Simulation summary

With r2SCAN, we obtain for Nb₆TaSb [Pm3̄] a density of electronic states at εF of 0.44 per eV per atom.

With r2SCAN+U, we obtain for NbTi₃O₈ [P2/m] a density of electronic states at εF of 0.32 per eV per atom.

With r2SCAN, we obtain for Pd₂ErSi [Pnma] a density of electronic states at εF of 0.31 per eV per atom.

Calculations on FeCrIrO6 [P-31c] with r2SCAN+U yield a density of electronic states at εF of 0.11 per eV per atom.

Calculations on indium monoselenide [Pmmn] with r2SCAN+rVV10 yield a density of electronic states at εF of 0.14 per eV per atom.

Calculations on PtPdGe₂ [P3̄m1] with r2SCAN yield a density of electronic states at εF of 0.45 per eV per atom.

With r2SCAN, we obtain for Ga₅Au₂Ba [C2/m] a density of electronic states at εF of 0.28 per eV per atom.

Calculations on Al₃GaMg [P2₁/m] with r2SCAN yield a density of electronic states at εF of 0.35 per eV per atom.

With r2SCAN+rVV10, we obtain for AgCu2AsTe4 [I-42m] a density of electronic states at εF of 0.15 per eV per atom.

With r2SCAN, we obtain for Sc5N4 [R-3m] a density of electronic states at εF of 0.28 per eV per atom.

Calculations on PdCdBr₅ [C2/c] with r2SCAN+rVV10 yield a density of electronic states at εF of 0.081 per eV per atom.

Calculations on Rh₆HfSb [P4/mmm] with r2SCAN yield a density of electronic states at εF of 0.56 per eV per atom.

Calculations on La9In4 [I4/m] with r2SCAN yield a density of electronic states at εF of 1.08 per eV per atom.

Calculations on NiPd₂Si [Cmcm] with r2SCAN yield a density of electronic states at εF of 0.41 per eV per atom.

With r2SCAN, we obtain for CuMg₂Ca₂ [Ibam] a density of electronic states at εF of 0.64 per eV per atom.

With r2SCAN, we obtain for IrRh₆Co [P4/mmm] a density of electronic states at εF of 0.98 per eV per atom.